Calculated properties

formula  symmetry  case  method  remark  result
cubic Cd<sub>3</sub>Nb<sub>2</sub>P<sub>4</sub>  No. 215  -  PBEsol  -  density of states within about 0.4 eV of the Fermi level 0.562 states/eV per atom
Mg3Sn  P63/mmc  neutral Sn-on-Mg antisite, 24-atom cell  r²SCAN  -  density of states within about 0.4 eV of the Fermi level 0.366 states/eV per atom
(0 0 1) monoclinic PdPtTe<sub>4</sub> surface  No. 14  10.0 Å thick film  PBE  doubtful: it includes the strain energy of another functional's geometry  surface energy 0.18 J/m2
triclinic TiPbO<sub>3</sub>  No. 2  lead-site aluminum, 1 of 8 replaced  PBE  -  substitution energy -1.68 eV